{"compound": "NiZnSi", "space_group": "No. 74", "system": "same cell size and shape as NiZnGa", "method": "r²SCAN", "mean distance to the closest neighbouring atom [Å]": 2.439, "average of the 10 shortest interatomic distances from the Si site [Å]": 2.663}
{"compound": "Pt3Li2", "space_group": "P-3m1", "system": "on the lattice of Pt3Ag2", "method": "r²SCAN", "mean distance to the closest neighbouring atom [Å]": 2.683, "average of the 12 shortest interatomic distances from the Li site [Å]": 2.754}
{"compound": "Mg5Y", "space_group": "Cmmm", "system": "+1.2% shear strain between [001] and [100]", "method": "r²SCAN", "mean distance to the closest neighbouring atom [Å]": 3.140, "d_min(Mg–first shell) [Å]": 3.015, "d_max from Mg to its first coordination shell [Å]": 3.366}
{"compound": "RbNa2BN2", "space_group": "I4/mmm", "system": "on the lattice of KNa2BN2", "method": "r²SCAN", "mean distance to the closest neighbouring atom [Å]": 1.977, "average of the 20 shortest interatomic distances from the Rb site [Å]": 3.225}
{"compound": "CaGa₂Si₂", "space_group": "No. 164", "system": "same cell size and shape as LaGa₂Si₂", "method": "r²SCAN", "mean distance to the closest neighbouring atom [Å]": 2.647, "average of the 12 shortest interatomic distances from the Ca site [Å]": 3.264}
{"compound": "V₃Ru", "space_group": "No. 71", "system": "same cell size and shape as Nb₃Ru", "method": "r²SCAN", "mean distance to the closest neighbouring atom [Å]": 2.775, "average of the 8 shortest interatomic distances from the V site [Å]": 2.799}
{"compound": "T′-La2CuO4", "space_group": "I4/mmm", "system": "+2% biaxial strain in the (001) plane, other dimensions held", "method": "r²SCAN", "mean distance to the closest neighbouring atom [Å]": 2.243, "d_min(Cu–first shell) [Å]": 2.036, "d_max from Cu to its first coordination shell [Å]": 2.036}
{"compound": "NaLaSn2O6", "space_group": "R3", "system": "on the lattice of NaLaTi2O6", "method": "PBEsol", "mean distance to the closest neighbouring atom [Å]": 2.036, "average of the 6 shortest interatomic distances from the Sn site [Å]": 1.987}
{"compound": "β-GaS", "space_group": "P63/mmc", "system": "+3.6% shear strain between [1-100] and [0001]", "method": "HSE06+D3", "mean distance to the closest neighbouring atom [Å]": 2.326, "d_min(Ga–first shell) [Å]": 2.326, "d_max from Ga to its first coordination shell [Å]": 2.455}
{"compound": "Ba2Rh", "space_group": "P-3m1", "system": "on the lattice of Ba2Au", "method": "r²SCAN", "mean distance to the closest neighbouring atom [Å]": 3.144, "average of the 6 shortest interatomic distances from the Rh site [Å]": 3.144}
{"compound": "CaAl₂Ge₂O₈", "space_group": "No. 147", "system": "same cell size and shape as SrAl₂Ge₂O₈", "method": "r²SCAN", "mean distance to the closest neighbouring atom [Å]": 1.805, "average of the 6 shortest interatomic distances from the Ca site [Å]": 2.531}
{"compound": "Ti3SeS5", "space_group": "R3", "system": "on the lattice of Zr3SeS5", "method": "r2SCAN+D3(BJ)", "mean distance to the closest neighbouring atom [Å]": 2.488, "average of the 6 shortest interatomic distances from the Ti site [Å]": 2.506}
{"compound": "GaSb", "space_group": "No. 166", "system": "uniaxial ε_[0001] = +2%, ε⊥ = 0", "method": "r²SCAN", "mean distance to the closest neighbouring atom [Å]": 2.589, "d_min(Ga–first shell) [Å]": 2.498, "d_max from Ga to its first coordination shell [Å]": 2.681}
{"compound": "Sn7S2Se2Te3", "space_group": "C2/m", "system": "on the lattice of Pb7S2Se2Te3", "method": "r²SCAN", "mean distance to the closest neighbouring atom [Å]": 2.972, "average of the 6 shortest interatomic distances from the Sn site [Å]": 3.145}
{"compound": "Cs₂LiAuF₆", "space_group": "No. 139", "system": "shear strain of +6.75% between the [110] and [001] directions", "method": "r²SCAN", "mean distance to the closest neighbouring atom [Å]": 2.122, "d_min(Au–first shell) [Å]": 1.940, "d_max from Au to its first coordination shell [Å]": 1.940}
{"compound": "TiN", "space_group": "No. 189", "system": "same cell size and shape as TiO", "method": "r²SCAN", "mean distance to the closest neighbouring atom [Å]": 2.020, "average of the 5 shortest interatomic distances from the N site [Å]": 2.070}
{"compound": "Hf₂Ti₂O", "space_group": "No. 164", "system": "same cell size and shape as Hf₂Zr₂O", "method": "r²SCAN", "mean distance to the closest neighbouring atom [Å]": 2.639, "average of the 12 shortest interatomic distances from the Ti site [Å]": 3.180}
{"compound": "Pb₄CdSTe₄", "space_group": "No. 160", "system": "shear strain of +1.2% between the [112̄0] and [11̄00] directions", "method": "HSE06", "mean distance to the closest neighbouring atom [Å]": 3.088, "d_min(Pb–first shell) [Å]": 2.977, "d_max from Pb to its first coordination shell [Å]": 3.289}
{"compound": "Zr₂SnPtSe₈", "space_group": "No. 156", "system": "+3% (0001) biaxial strain, out-of-plane dimension fixed", "method": "r2SCAN+D3(BJ)", "mean distance to the closest neighbouring atom [Å]": 2.678, "d_min(Se–first shell) [Å]": 2.553, "d_max from Se to its first coordination shell [Å]": 2.733}
{"compound": "HfGeN2O", "space_group": "I4mm", "system": "on the lattice of HfZrN2O", "method": "r²SCAN", "mean distance to the closest neighbouring atom [Å]": 1.984, "average of the 5 shortest interatomic distances from the Ge site [Å]": 2.074}
{"compound": "CaFeCoP₂", "space_group": "No. 119", "system": "same cell size and shape as BaFeCoP₂", "method": "PBEsol", "mean distance to the closest neighbouring atom [Å]": 2.413, "average of the 20 shortest interatomic distances from the Ca site [Å]": 3.485}
{"compound": "SnSi3", "space_group": "Cm", "system": "+3% biaxial strain in the (001) plane, other dimensions held", "method": "HSE06", "mean distance to the closest neighbouring atom [Å]": 2.455, "d_min(Sn–first shell) [Å]": 2.601, "d_max from Sn to its first coordination shell [Å]": 2.642}
{"compound": "AgPdSn", "space_group": "No. 38", "system": "same cell size and shape as AgInSn", "method": "r²SCAN", "mean distance to the closest neighbouring atom [Å]": 2.752, "average of the 11 shortest interatomic distances from the Pd site [Å]": 3.097}
{"compound": "SrPt₃Al₂", "space_group": "No. 191", "system": "same cell size and shape as LaPt₃Al₂", "method": "PBEsol", "mean distance to the closest neighbouring atom [Å]": 2.665, "average of the 18 shortest interatomic distances from the Sr site [Å]": 3.360}